* fluorinated (-111)-oriented slab of monoclinic ZrO2 with 18.0 × 10¹⁴ fluorine atoms per cm², reaction ZrH* + F* + SiH4(g) → ZrH2* + SiH3F(g) at a top Zr atom (originally bonded to 6 F; already out on the surface, 6.4 Å from its lattice site), 1.33 nm² cell of a rebuilt version of the surface: rev-vdW-DF2//r2SCAN+rVV10 (remark: not checked against measurements; includes a rearrangement of the surface; the surface has many rebuilt forms, and lower ones may exist; the surface is metastable, as it has a lower form) reaction energy of the ligand's uptake 0.62 eV